Simulation summary

[DD-PBE0 on HSE06 geometries] monoclinic hafnium oxide (space group P2_1/c), substitutional Ta on the Hf site adjacent to H at an interstitial site (Ta_Hf–H_i), charge -1, spin 1/2, about C1 symmetry, nucleus: O with 2 Hf at 2.01 to 2.09 Å, 1 Ta at 2.09 Å and 1 H at 2.14 Å, 2.09 Å from the atom with the most spin: isotropic ¹⁷O hyperfine coupling a = 2.56 MHz, axial ¹⁷O hyperfine coupling b (A∥ = a + 2b) = -4.11 MHz, quadrupole coupling eQVzz/h of ¹⁷O = -2.00 MHz, net spin on the atom (in its Voronoi cell) = 0.040 electrons